Calculated properties

amorphous InGaZnO4 (cooled at 270 K/ps), In atom (with a share of the trapped electrons; neighbours O at 2.11, 2.18, 2.19, 2.44 and 2.58 Å; nearest metal Ga at 2.72 Å; 1.71 Å from the defect) at an O vacancy (charge 0; the missing O was bonded to 2 In and 1 Ga; nearest metals Ga at 1.6 Å, In at 1.7 Å, In at 2.5 Å, In at 3.5 Å and In at 3.5 Å) by HSE06 on r2SCAN geometries (remark: such values missed their lab check, which had only other elements; a learned potential made the glass) => ¹¹⁵In quadrupolar coupling constant C_Q 168 MHz, EFG asymmetry parameter η 0.43